Simulation summary

Re substituted at the W position in non-crystalline W₂C, site-averaged by r2SCAN (remark: not checked against measurements; a learned potential made the glass; sites were chosen for an easy hop of the host's atom) => binding energy with an adjacent tungsten vacancy, positive when binding is favorable -0.11 eV, activation barrier for a jump into an adjacent vacant W site 0.90 eV, ΔQ relative to W self-diffusion (ΔEm − Eb, vacancy mechanism, Eb > 0 for attraction) 0.17 eV
Mg substituted at the W position in non-crystalline WSi₂, site-averaged by r2SCAN (remark: not checked against measurements; a learned potential made the glass; sites were chosen for an easy hop of the host's atom) => binding energy with an adjacent tungsten vacancy, positive when binding is favorable 0.50 eV